Calculated properties

Formula, Symmetry, Case, Functional, Remark, Result
Zr6MoWN12, "Cm, monoclinic", -, r²SCAN, -, "direction-averaged hole mass mh (harmonic mean) 1.714 m_e; E_mix (ref. Zr3WN6 and Zr3MoN6, both Cmc21) 0.083 meV atom⁻¹"
In2SiS3, "P-1, triclinic", "2D form, 2-layer", rVV10, -, direction-averaged hole mass mh (harmonic mean) 1.187 m_e
Ta4Pt4AlIn3, P-43m, -, r²SCAN, -, "direction-averaged hole mass mh (harmonic mean) 0.247 m_e; GH 76.96 GPa; Young's modulus (Voigt–Reuss–Hill average) 201.9 GPa; E_mix (ref. TaPtAl and TaPtIn, both F-43m) 1.509 meV atom⁻¹; Hill-averaged Poisson ratio 0.312; polycrystalline longitudinal elastic wave velocity vl 4.613 km/s"
NbSe2Cl2, "P-1, triclinic", -, r²SCAN+D3(BJ), -, direction-averaged hole mass mh (harmonic mean) 2.314 m_e
Hf2S3Se, "Pm, monoclinic", "2D form, 2-layer", rVV10, doubtful: two programs disagree under rVV10, direction-averaged hole mass mh (harmonic mean) 0.230 m_e
LiZnCl3, "Cmc2_1, orthorhombic", "2D form, 3-layer", GLLB-SC, -, direction-averaged hole mass mh (harmonic mean) 4.687 m_e
Mg2Cd2HgS5, "Cm, monoclinic", -, PBEsol, -, direction-averaged hole mass mh (harmonic mean) 0.434 m_e; GH 17.26 GPa; Young's modulus (Voigt–Reuss–Hill average) 47.20 GPa; Hill-averaged Poisson ratio 0.367; polycrystalline longitudinal elastic wave velocity vl 4.324 km/s
PbCdSn2Se2S2, "C2/m, monoclinic", -, r²SCAN, doubtful, direction-averaged hole mass mh (harmonic mean) 0.207 m_e
Be2Zn5Hg3Te10, "Pm, monoclinic", -, PBEsol, -, "direction-averaged hole mass mh (harmonic mean) 0.147 m_e; median photon energy hν for optical transitions 3.903 eV; E_mix (ref. BeZn4Te5 and BeHg4Te5, both R3m) 6.581 meV atom⁻¹"
Zr2TiSnO8, Pmma, -, r²SCAN, -, direction-averaged hole mass mh (harmonic mean) 2.114 m_e
In2TeSe, P-3m1, "sheet, 1 layer", r²SCAN+D3(BJ), -, direction-averaged hole mass mh (harmonic mean) 0.239 m_e
ZnTe, R-3m, "sheet, 3 layers", mTASK, -, direction-averaged hole mass mh (harmonic mean) 0.290 m_e
Cu3AgGa2Al2Te8, "C2, monoclinic", -, r²SCAN, -, "direction-averaged hole mass mh (harmonic mean) 0.210 m_e; E_mix (ref. Cu2GaAlTe4 and Ag2GaAlTe4, both I-42m) 4.860 meV atom⁻¹"
AgZnPS2O2, "C2, monoclinic", -, HSE06, -, "direction-averaged hole mass mh (harmonic mean) 0.953 m_e; E_mix (ref. AgZnPO4 and AgZnPS4, both I-4) 11.71 meV atom⁻¹"
Ba3SrTaNbO9, "P3m1, trigonal", -, r²SCAN, -, direction-averaged hole mass mh (harmonic mean) 1.869 m_e
SnGeSb4Te8, "C2/m, monoclinic", "2D form, 1-layer slab", LDA, -, direction-averaged hole mass mh (harmonic mean) 0.422 m_e
NaLiAg4Cl6, "Cmmm, orthorhombic", -, PBEsol, -, "direction-averaged hole mass mh (harmonic mean) 0.681 m_e; GH 10.76 GPa; Young's modulus (Voigt–Reuss–Hill average) 30.03 GPa; maximum phonon frequency at Γ (simulation cell) 226.4 cm^-1; E_mix (ref. NaAg2Cl3 and LiAg2Cl3, both I4/mmm) 1.122 meV atom⁻¹; Hill-averaged Poisson ratio 0.396"
Ga2AlPAs2, Imm2, -, PBEsol, -, "direction-averaged hole mass mh (harmonic mean) 0.176 m_e; GH 44.41 GPa; Young's modulus (Voigt–Reuss–Hill average) 111.3 GPa; Hill-averaged Poisson ratio 0.253; theoretical Vickers hardness (Hv, empirical model) 6.706 GPa"
CdZnSe2, "Pmn2_1, orthorhombic", -, HSE06, -, direction-averaged hole mass mh (harmonic mean) 0.325 m_e
Cs2AgAuBr2Cl4, "Fmmm, orthorhombic", -, r²SCAN, -, "direction-averaged hole mass mh (harmonic mean) 0.317 m_e; E_mix (ref. Cs2AgAuCl6 and Cs2AgAuBr6, both I4/mmm) 1.143 meV atom⁻¹"
Sr6Co2C6P5N, "Pm, monoclinic", -, r²SCAN, doubtful, direction-averaged hole mass mh (harmonic mean) 1.081 m_e
PdN2O6, "P2_1/c, monoclinic", "2D form, 1-layer slab", LDA, -, direction-averaged hole mass mh (harmonic mean) 3.097 m_e
YAgSe2, "P-3m1, trigonal", -, optB88-vdW, -, direction-averaged hole mass mh (harmonic mean) 0.331 m_e
BaSe2O5 (barium diselenite), "C2/c, monoclinic", -, r²SCAN+D3(BJ), -, direction-averaged hole mass mh (harmonic mean) 1.346 m_e